Simulation summary

zinc-blende SiGe (F-43m), Re on Si's site, an ordered alloy, charge +1, spin 1, about Td symmetry, nucleus: Re with 4 Ge at 2.46 Å, part of the defect and with the most spin; PBEsol on HSE06 geometries (remark: transition-metal guests' couplings missed their lab check; another electronic state than HSE06's; not a gapped ground state in this method; the orbital term is left out, and may be large); axial ¹⁸⁷Re hyperfine coupling b (A∥ = a + 2b) 0.00 MHz